DFT results

RPBE ΔSCF on r2SCAN+rVV10 geometries run on bare Ru(0001), surface Ru atom (bonded to 9 Ru, and to N of the adsorbate; level with the adsorbate-free surface's top heavy atom; one of 2 alike) beside intact adsorbed N2H4, coverage 0.99 per nm² finished: Fermi-referenced Ru 3d5/2 XPS binding energy calibrated to a single measured peak = 279.83 eV, ΔBE(Ru 3d5/2) vs. the substrate peak = -0.17 eV
r2SCAN ΔSCF on r2SCAN+rVV10 geometries run on RuAl(110) (clean surface), surface Ru atom (bonded to 6 Al and 4 Ru, and to C and O of the adsorbate; 0.1 Å above the adsorbate-free surface's top heavy atom; one of 2 alike) beside intact adsorbed Co(CO)3(NO), coverage 1.00 × 10¹⁴ cm⁻² (remark: its lab check passed, but had no case like this; its calibration, in a metal, may not carry over; at best metastable, as a reacted form is lower) finished: Fermi-referenced Ru 3d5/2 XPS binding energy calibrated to a single measured peak = 278.85 eV